At the PBEsol+DMFT level, a Pd<sub>8</sub>InGa<sub>2</sub>(0 0 1) slab in Immm, orthorhombic (film thickness 12.1 Å) (remark: doubtful: differences from other cells or methods may come from unequal k-meshes, smearings or other settings) shows a quasiparticle mass enhancement of 1.022.

At the PBEsol+DMFT level, a SrLaCo(1 0 0) slab in Cmcm, orthorhombic (film thickness 3.9 Å) (remark: doubtful: a label or description may not fit the structure that was computed) shows a quasiparticle mass enhancement of 1.113.